Computed values

- ZnHg2Mg2Se5 (R3m): GGA-PBEsol (remark: without LO-TO splitting) top optical phonon 305 cm⁻¹
- Hf4C3N (Pm-3m): GGA-PBEsol electron-phonon coupling constant λ 0.326, electrons' mean free path at 300 K 12.54 nm
- Ba3B2Ti3O12 (P-62m), +0.8% biaxial strain in the (0001) plane: HISS computed smallest direct gap 4.964 eV
- GaY3O (Pm-3m): BEEF-vdW density of states within about 0.2 eV of the Fermi level 0.596 states/eV per atom, shear modulus (Hill average) 47.36 GPa, Young's modulus (Hill average) 119.6 GPa, elastic constant C11 154.9 GPa, elastic constant C12 48.66 GPa, elastic constant C44 43.87 GPa
- Ba4AsBr2Cl3 (Imm2): DD-r2SCANH computed band gap 3.34 eV
- GaPd2La (R-3m): r²SCAN density 8.437 g/cm³, mean distance to the nearest neighbour 2.734 Å, lattice constant a 4.409 Å, lattice constant c 14.78 Å, mean distance from the Pd site to its 10 nearest neighbours 2.886 Å
- ZnPtNiMg (F-43m): SCAN (remark: doubtful: the cells may be in different spin or electronic states, so their differences needn't come from the stated change) density of states within about 0.2 eV of the Fermi level 0.433 states/eV per atom, mean Fermi velocity 5.559 10⁵ m/s
- vacancy-ordered double perovskite Cs2ZrBr6 (Fm-3m): r2SCAN+rVV10 highest zone-centre vibration of the computed cell 227.0 cm⁻¹
- Ga3InS2Te4 (P1): r²SCAN volume 30.6 Å³ per atom
- Mg3LiRbO4 (Cm): LAK energy of formation -2.51 eV per atom
- aluminium monotelluride (R-3m), started as R-3m: DFT-LDA (remark: doubtful: it includes the strain energy of another functional's geometry) energy relative to the R3m structure 3.42 meV/atom
- PtNiHf6 (Pm-3): PET-OMat-S (machine-learned potential) shear modulus (Hill average) 27.25 GPa, Young's modulus (Hill average) 76.15 GPa, elastic constant C11 193.0 GPa, elastic constant C12 88.50 GPa, elastic constant C44 17.07 GPa, Poisson's ratio (Hill average) 0.397